## Co2PdSi2 (P4/mbm)
GGA-PBEsol results
near-Fermi-level density of states (DOS, window half-width ≈ 0.4 eV): 0.546 states/eV per atom

## Fe5RhPt2 (No. 139), Ni incorporated on the Rh sublattice, 1 in 4
r²SCAN results
near-Fermi-level density of states (DOS, window half-width ≈ 0.4 eV): 0.704 states/eV per atom
DOS spin polarization near E_F: -61.40 %
total magnetic moment per cell: 67.34 μ_B
largest local spin magnetic moment μ_spin: 3.225 μ_B

## Yb2FeS4 (I41/amd)
PBEsol+SOC results
remark: 4f moments left out
near-Fermi-level density of states (DOS, window half-width ≈ 0.4 eV): 0.505 states/eV per atom
largest local spin magnetic moment μ_spin: 3.185 μ_B
maximum on-site orbital magnetic moment (absolute value): 0.121 μ_B

## Nb (No. 229), substitutional Ba, 3.12% Ba
WC results
near-Fermi-level density of states (DOS, window half-width ≈ 0.4 eV): 1.382 states/eV per atom

## TiAl5 (C2/m), Ge substituting for Al (site 1 of 3), 1 in 30
HSE12s results
near-Fermi-level density of states (DOS, window half-width ≈ 0.4 eV): 0.470 states/eV per atom

## Au8ZnAl2 (P-1)
r²SCAN results
near-Fermi-level density of states (DOS, window half-width ≈ 0.4 eV): 0.236 states/eV per atom

## Hf7NbRh2Zn2 (No. 8), close pair
GAM results
near-Fermi-level density of states (DOS, window half-width ≈ 0.4 eV): 0.671 states/eV per atom

## beta-MoGe2 (No. 139), Pb incorporated on the Mo sublattice, 20% Pb
r²SCAN+SOC results
near-Fermi-level density of states (DOS, window half-width ≈ 0.4 eV): 0.413 states/eV per atom

## Ti4Ir2Co (No. 166)
HSE results
near-Fermi-level density of states (DOS, window half-width ≈ 0.4 eV): 0.472 states/eV per atom
DOS spin polarization near E_F: 24.64 %
largest local spin magnetic moment μ_spin: 1.825 μ_B

## GaSi3Sn4Bi4 (Cm)
r²SCAN results
near-Fermi-level density of states (DOS, window half-width ≈ 0.4 eV): 0.397 states/eV per atom
ω_max(Γ) of the simulation cell: 225.1 cm⁻¹

## HfTaV2Ge2 (Cmcm)
DFT-LDA results
near-Fermi-level density of states (DOS, window half-width ≈ 0.4 eV): 0.491 states/eV per atom

## ZrPd2Cu (No. 59), Hf incorporated on the Zr sublattice, 1 in 8
r²SCAN+SOC results
near-Fermi-level density of states (DOS, window half-width ≈ 0.4 eV): 0.406 states/eV per atom